Calculated properties

SrCa4Se5 (space group C2/m) was studied in r²SCAN+rVV10, where its mean on site force constant (Sr) equals 94 N/m, its mean on site force constant (Ca) equals 77 N/m and its mean on site force constant (Se) equals 84 N/m.